Simulation summary

PtSSn (space group Pmn21) was studied in HSE06 hybrid DFT, where its calculated minimum direct energy gap equals 1.35 eV.